DFT results

r2SCAN gives NiPtS2 (Pmmm, no. 47) a theoretical density of 7.71 g/cm3, an energy relative to the most stable decomposition products of 25 meV per atom and an energy of cohesion of 4.55 eV/atom. r2SCAN predicts that TiMoRe2 (R3m, no. 160) has a theoretical density of 14.25 g/cm3, an energy of cohesion of 6.66 eV/atom and a N(EF) of 0.441 per eV per atom. r2SCAN gives In3S4 (P-43m) a theoretical density of 4.03 g/cm3, an energy relative to the most stable decomposition products of 138 meV per atom, an energy of cohesion of 3.33 eV/atom and a N(EF) of 0.34 per eV per atom. PBEsol predicts that Y2AlSi (Amm2) has a theoretical density of 4.24 g/cm3, an energy relative to the most stable decomposition products of -2 meV per atom and a N(EF) of 0.71 per eV per atom. r2SCAN+rVV10 gives Hg2Si3S8 (P-4, no. 81) a theoretical density of 4.16 g/cm3, an energy relative to the most stable decomposition products of 30 meV per atom and an energy of cohesion of 3.69 eV/atom. r2SCAN gives Ga6N5 (P3m1) a theoretical density of 6.08 g/cm3, an energy relative to the most stable decomposition products of 108 meV per atom, an energy of cohesion of 4.21 eV/atom and a N(EF) of 0.05 per eV per atom. r2SCAN predicts that PtAu4 (I4/mmm, no. 139) has a theoretical density of 19.16 g/cm3, an energy relative to the most stable decomposition products of 20 meV per atom, an energy of cohesion of 3.82 eV/atom and a N(EF) of 0.35 per eV per atom. r2SCAN gives FePd (P4/mmm) a theoretical density of 9.84 g/cm3, an energy relative to the most stable decomposition products of 4 meV per atom, an energy of cohesion of 4.50 eV/atom and a N(EF) of 0.62 per eV per atom. r2SCAN predicts that Cs2SnSb2 (Ibam, no. 72) has a theoretical density of 4.34 g/cm3, an energy relative to the most stable decomposition products of -16 meV per atom and an energy of cohesion of 2.47 eV/atom. r2SCAN gives TiW3B4 (Pmm2, no. 25) a theoretical density of 12.97 g/cm3, an energy relative to the most stable decomposition products of 10 meV per atom, an energy of cohesion of 7.27 eV/atom and a N(EF) of 0.34 per eV per atom. r2SCAN gives Zr3B4Se (P-6m2, no. 187) a theoretical density of 6.59 g/cm3, an energy relative to the most stable decomposition products of 62 meV per atom, an energy of cohesion of 6.67 eV/atom and a N(EF) of 0.12 per eV per atom. r2SCAN gives Ge3Si3As (Pnma, no. 62) a theoretical density of 4.09 g/cm3, an energy relative to the most stable decomposition products of 147 meV per atom, an energy of cohesion of 3.96 eV/atom and a N(EF) of 0.34 per eV per atom. r2SCAN+U predicts that Ca2FeOsO6 (Cm, no. 8) has a theoretical density of 6.14 g/cm3 and an energy relative to the most stable decomposition products of 15 meV per atom. PBEsol predicts that Sc2InC MAX phase has a theoretical density of 4.98 g/cm3, an energy relative to the most stable decomposition products of 23 meV per atom and a N(EF) of 0.47 per eV per atom. r2SCAN gives filled skutterudite LaRu4P12 a theoretical density of 5.75 g/cm3, an energy relative to the most stable decomposition products of -9 meV per atom, an energy of cohesion of 4.88 eV/atom and a N(EF) of 0.26 per eV per atom. r2SCAN gives Sc2Zr3Sn3B (P6_3/mcm, no. 193) a theoretical density of 6.57 g/cm3, an energy relative to the most stable decomposition products of -4 meV per atom, an energy of cohesion of 5.34 eV/atom and a N(EF) of 0.55 per eV per atom. r2SCAN+rVV10 gives ZrPt3 (P6_3/mmc, no. 194) a theoretical density of 17.42 g/cm3, an energy relative to the most stable decomposition products of 21 meV per atom, an energy of cohesion of 7.18 eV/atom and a N(EF) of 0.171 per eV per atom. PBEsol gives TiV3O (P4/mmm) a theoretical density of 6.10 g/cm3, an energy relative to the most stable decomposition products of -7 meV per atom and a N(EF) of 0.60 per eV per atom. r2SCAN+rVV10 predicts that AgSi2P3 (Imm2) has a theoretical density of 3.70 g/cm3, an energy relative to the most stable decomposition products of -5 meV per atom and an energy of cohesion of 4.06 eV/atom. PBEsol predicts that Ti4VB2S2 (Cmce, no. 64) has a theoretical density of 4.98 g/cm3, an energy relative to the most stable decomposition products of 58 meV per atom and a N(EF) of 0.57 per eV per atom. r2SCAN+U+rVV10 gives LiMg2FeO4 (Pmn2_1, no. 31) a theoretical density of 3.19 g/cm3 and an energy relative to the most stable decomposition products of 98 meV per atom. r2SCAN+D4 predicts that 2H-molybdenum diselenide has a theoretical density of 6.68 g/cm3 and an energy relative to the most stable decomposition products of -235 meV per atom. Measurements on MoSe2 (P63/mmc) find a density of 6.9 g/cm³. r2SCAN predicts that CoNiGe4 (P4/mmm, no. 123) has a theoretical density of 7.60 g/cm3, an energy relative to the most stable decomposition products of 43 meV per atom, an energy of cohesion of 4.23 eV/atom and a N(EF) of 0.24 per eV per atom. r2SCAN+rVV10 predicts that BaInP2N5 (P212121) has a theoretical density of 5.10 g/cm3, an energy relative to the most stable decomposition products of 38 meV per atom and an energy of cohesion of 4.86 eV/atom. r2SCAN gives Li63Al8N8 (P3m1, no. 156) a theoretical density of 0.86 g/cm3, an energy relative to the most stable decomposition products of 28 meV per atom, an energy of cohesion of 2.41 eV/atom and a N(EF) of 0.37 per eV per atom. r2SCAN predicts that Zr3O4 (Pmm2) has a theoretical density of 6.64 g/cm3, an energy of cohesion of 7.25 eV/atom and a N(EF) of 0.061 per eV per atom. r2SCAN gives Y5Ga2Pb11 (Cmmm, no. 65) (no spin) a theoretical density of 9.61 g/cm3, an energy of cohesion of 3.57 eV/atom and a N(EF) of 0.494 per eV per atom. r2SCAN gives In2O3 (C2/m) a theoretical density of 6.99 g/cm3, an energy relative to the most stable decomposition products of 87 meV per atom and an energy of cohesion of 4.43 eV/atom. Measurements on In2O3 (Ia-3) find a cohesive energy of 4.46 eV per atom (heats of formation). Measurements on In2O3 (cubic, Ia-3) find a density of 7.18 g/cm³ (298 K). r2SCAN gives KTi2SbO6 (Pma2) a theoretical density of 4.47 g/cm3, an energy relative to the most stable decomposition products of 58 meV per atom and an energy of cohesion of 5.62 eV/atom. r2SCAN predicts that MnFe2Pt (P4/mmm, no. 123) has a theoretical density of 10.91 g/cm3, an energy relative to the most stable decomposition products of 165 meV per atom, an energy of cohesion of 4.77 eV/atom and a N(EF) of 0.59 per eV per atom. r2SCAN predicts that BaMgPt2O6 (C2/m, no. 12) has a theoretical density of 7.14 g/cm3, an energy relative to the most stable decomposition products of -23 meV per atom and an energy of cohesion of 4.91 eV/atom. r2SCAN predicts that RbCa2Y3In2Te8 (C2/m, no. 12) has a theoretical density of 5.05 g/cm3, an energy relative to the most stable decomposition products of 38 meV per atom and an energy of cohesion of 3.96 eV/atom.